vacant Si site on the (110) surface of C11b-phase MoSi2 with mixed Mo/Si termination, ideal cut by r2SCAN meta-GGA (remark: not checked against measurements; this ideal face wouldn't be stable in equilibrium) => Vineyard attempt frequency (across [-110]) 11 THz, magnitude of the saddle's imaginary frequency (across [-110]) 2.1 THz